DFT results

Within r2SCAN+rVV10, a top In atom (originally bonded to 3 O and 3 F) carrying 2 HCOO (the surface has 2 F fewer) on F-terminated bixbyite In2O3(111) (3.4 F nm⁻²) (1.78 nm^2 surface supercell) (remark: a state may be metastable) is found to have a Bader net atomic charge (NAC) of In of 1.98 e, a net Bader charge of all ligands of -1.40 e, an outward atomic displacement of In of -0.06 Å, a shortest In–surface bond length of 2.09 Å and a Nb(In–surface), remaining of 4. A top In atom (originally bonded to 6 F) carrying 3 hfac (the surface has 3 F fewer) on InF3(01-12) surface (1.17 nm^2 surface supercell) was studied in r2SCAN+rVV10 (remark: a state may be metastable; crowded by its periodic images), where its Bader net atomic charge (NAC) of In equals 2.17 e, its net Bader charge of all ligands equals -2.11 e, its outward atomic displacement of In equals 1.48 Å, its shortest In–surface bond length equals 2.05 Å and its Nb(In–surface), remaining equals 3.